Computed values

## C5H10Br2O2 (space group P21/c, No. 14)
r2SCAN+rVV10 results
electron density of states mass: 3.5 m_e
effective density of conduction states at 300 K: 1.7e+20 per cm³
distance to the next conduction band: 0.00 eV
hole mass: 7.7 m_e
hole density of states mass: 9.1 m_e
effective density of valence states at 300 K: 6.9e+20 per cm³

## copper cobaltite (space group I41/amd, No. 141)
r2SCAN+U shifted to the HSE06 gap results
theoretical onset above band gap: 0.14 eV
onset of direct absorption at 10 per μm: 2.96 eV
direct absorption at 589 nm: 0.00 per μm
efficiency of an ideal solar cell 0.5 μm thick by direct absorption: 9.6 %